DFT results

## Ru(0001) slab with an ordered (2×2) overlayer of O adatoms in threefold hcp positions (¼ monolayer), surface Ru atom (bonded to O and 9 Ru, and to 2 C of the adsorbate; 1.0 Å below the adsorbate-free surface's top heavy atom) beside intact adsorbed 3-hexyne, coverage 0.99 × 10¹⁴ cm⁻²
RPBE ΔSCF on r²SCAN+rVV10 geometries results
remark: its lab check passed, but had no case like this
core-level Ru 3d5/2 binding energy (from the Fermi level, calibrated to one measured line): 280.25 eV
core-level Ru 3d5/2 binding-energy shift (relative to the substrate's own line): 0.26 eV